Computed values

HfSiC₂ [No. 160] | PBE (remark: doubtful: it includes the strain energy of another functional's geometry) | formation enthalpy -0.12 eV per atom
W₄S₃Se₅ [No. 156], ordered P3m1 structure with 10% unlike-atom pairs | RPBE (remark: doubtful: it includes the strain energy of another functional's geometry) | formation enthalpy -0.51 eV per atom
BaSn₂O₃ [No. 129] | rev-vdW-DF2 | formation enthalpy -1.71 eV per atom
GaBNSb [No. 160] | PET-OMat-S (machine-learned potential) (remark: doubtful: it includes the strain energy of another functional's geometry) | formation enthalpy 0.06 eV per atom
GaAsP2Se6 [P21] | PET-OMat-S (machine-learned potential) | formation enthalpy -0.09 eV per atom
ScBa2BiO6 [P4/mmm], P4/mmm order with 67% unlike pairs | MACE-MPA-0 (machine-learned potential) | formation enthalpy -2.53 eV per atom
Sr₂HfTiO₆ [No. 123] | PBEsol (remark: doubtful) | formation enthalpy -3.33 eV per atom
Ag2H2OSe [Pm] | LDA (remark: doubtful: it relaxed to a cell whose proportions differ from the given one's by over 8%) | formation enthalpy -0.33 eV per atom
ZrNbSi₂ [No. 47] | PBEsol | formation enthalpy -0.50 eV per atom
Cu5CoO4 [Aea2] | PBE+U | formation enthalpy -0.68 eV per atom
Ga₂TeSe [No. 186] | r2SCAN+D3(BJ) | formation enthalpy -0.52 eV per atom
Ga4TeSeS2 [Amm2] | PBEsol | formation enthalpy -0.39 eV per atom
Hf2WVO8 [Cmmm] | LDA | formation enthalpy -3.14 eV per atom
ZrTiV₄Si₁₂ [No. 3] | PBEsol | formation enthalpy -0.58 eV per atom
W₃TiS₆Se₂ [No. 156] | LDA (remark: doubtful: it includes the strain energy of another functional's geometry) | formation enthalpy -0.98 eV per atom
lanthanum disilicide [No. 191] | PBEsol | formation enthalpy -0.70 eV per atom [experiment: LaSi2 (I41/amd): formation enthalpy -44.4 kcal/mol (298 K)]